[PBEsol] tetragonal Rb2AuI (rubidium gold iodide) [#123]: energy of formation = -0.85 eV per atom
[HSE06] tetragonal Y4LaAl5 intermetallic [#123]: energy of formation = -0.48 eV per atom
[r2SCAN] orthorhombic Zr2PtPdSi2 (zirconium platinum palladium silicide) [#31]: energy of formation = -1.15 eV per atom
[HSE06] hexagonal Zr2PtPdAl2 intermetallic [#187] (remark: doubtful: it includes the strain energy of another functional's geometry): energy of formation = -0.95 eV per atom
[SevenNet-l3i5 (machine-learned potential)] KIrSe2 [P-3m1]: energy of formation = -0.59 eV per atom
[PBEsol] trigonal Ba3As2 (barium arsenide) [#164]: energy of formation = -1.09 eV per atom
[MS-B86bl] monoclinic Ga2Hg2S3Se [#8] (remark: doubtful: it includes the strain energy of another functional's geometry): energy of formation = -0.16 eV per atom
[optB86b-vdW] Ca2Pt3Rh [R-3m]: energy of formation = -0.86 eV per atom